First-principles data

an O vacancy with added H near the interface of amorphous HfO2 on amorphous Al2O3 (0.9 Å into the amorphous HfO2 from interface 1) was studied in HSE06 (remark: one site in one model; its depth differs with its charge; not checked against measurements), where its binding energy (positive if bound) relative to a free H atom (Fermi level at the CBM of amorphous HfO2) equals 3.61 eV. Si on Ga's site with added H near the interface of Al2O3 on Al0.25Ga0.75N(0001) (3.4 Å into the Al0.25Ga0.75N from interface 1, the Ga face, (0001), of Al0.25Ga0.75N against Al2O3) was studied in HSE06 (remark: one site in one model; not checked against measurements), where its binding energy (positive if bound) relative to a free H atom (Fermi level at the CBM of Al0.25Ga0.75N) equals 1.46 eV. H-decorated O vacancy near the interface of amorphous HfO2 on amorphous SiO2 (2.7 angstroms inside the HfO2 (amorphous) from interface 1) was studied in HISS (remark: one site in one model; includes a wider rearrangement of the stack; a lower structure may be missing; the passivant doesn't stay bonded at the defect; not checked against measurements), where its binding energy (positive if bound) relative to a free H atom (charge +2 before and after) equals 1.03 eV. Within r2SCAN, B on C's site with added H near the interface of SiO2 on 4H-SiC(11-20) (2.2 Å into the 4H-SiC from interface 1) (remark: one site in one model; includes a wider rearrangement of the stack; the passivant doesn't stay bonded at the defect; its depth differs with its charge; not checked against measurements) is found to have a binding energy (positive if bound) relative to a free H atom (charge +2 before and after) of 2.35 eV. Within r2SCAN, N_O with added H near the a-HfO2/a-In3GaZn2O8 interface (6.4 angstroms inside the In3GaZn2O8 (amorphous) from interface 1) (remark: one site in one model; includes a wider rearrangement of the stack; its depth differs with its charge; the passivant doesn't stay bonded at the defect; not checked against measurements) is found to have a binding energy (positive if bound) relative to a free H atom (charge +5 before and after) of 3.31 eV, a binding energy (positive if bound) relative to a free H atom (charge +4 before and after) of 4.10 eV and a binding energy (positive if bound) relative to a free H atom (Fermi level at the VBM of amorphous In3GaZn2O8) of 3.83 eV. Within r2SCAN, Sn on Ga's site with added H near the interface of amorphous Al2O3 on β-Ga2O3(-201) (at a depth of 0.5 Å inside the β-Ga2O3, measured from interface 1) (remark: one site in one model; includes a wider rearrangement of the stack; not checked against measurements) is found to have a binding energy (positive if bound) relative to a free H atom (Fermi level at the CBM of β-Ga2O3) of 2.65 eV. Si on Ga's site with added H near the interface of Si3N4 on the polar faces of Al0.25Ga0.75N (3.2 Å into the Al0.25Ga0.75N from interface 1, the metal face, (0001), of Al0.25Ga0.75N against Si3N4) was studied in r2SCAN (remark: one site in one model; the passivant doesn't stay bonded at the defect; its depth differs with its charge; not checked against measurements), where its binding energy (positive if bound) relative to a free H atom (charge +1 before and after) equals 0.83 eV. Within r2SCAN, an O vacancy with added H near the interface of amorphous SiO2 on amorphous InGaZnO4 (model 2) (1.2 Å into the amorphous InGaZnO4 from interface 1) (remark: one site in one model; the defect moves or rebonds away from this site; a lower state of another sort isn't counted; an unsure charge correction; a lower structure may be missing; the passivant doesn't stay bonded at the defect; its depth differs with its charge; not checked against measurements) is found to have a binding energy (positive if bound) relative to a free H atom (Fermi level at the VBM of amorphous InGaZnO4) of 4.33 eV, a binding energy (positive if bound) relative to a free H atom (Fermi level at mid-gap of amorphous InGaZnO4) of 3.58 eV and a binding energy (positive if bound) relative to a free H atom (Fermi level at the CBM of amorphous InGaZnO4) of 2.82 eV.